HISS run on near-interface O vacancy with 2 N substituted for 2 O beside it, for amorphous Al₂O₃ on amorphous InGa₃Zn₂O₈, 0.7 Å into the amorphous Al2O3 from interface 1 (remark: one site in one model; includes a wider rearrangement of the stack; the same calculation in HSE06 missed its lab check) finished: +4/+3 CTL referenced to the VBM of amorphous InGa₃Zn₂O₈ = 1.52 eV
TASK run on an O vacancy with 2 N in place of 2 O beside it near the interface of amorphous HfO2 on amorphous InGa3Zn2O8, 0.7 Å into the amorphous InGa3Zn2O8 from interface 1 (remark: one site in one model; the defect moves or rebonds away from this site; includes a wider rearrangement of the stack; the same calculation in HSE06 missed its lab check) finished: +4/+3 CTL referenced to the VBM of amorphous InGa₃Zn₂O₈ = 1.22 eV, +3/+2 CTL referenced to the VBM of amorphous InGa₃Zn₂O₈ = 1.49 eV, +3/0 CTL referenced to the VBM of amorphous InGa₃Zn₂O₈ = 1.32 eV, +2/0 CTL referenced to the VBM of amorphous InGa₃Zn₂O₈ = 1.23 eV